First-principles data

With HSE06, we obtain for CuAu-ordered Ga$_2$SbAs a calculated min. direct gap of 0.683 eV. In experiments on GaAs0.5Sb0.5 (alloy, F-43m), the band gap is 0.81 eV.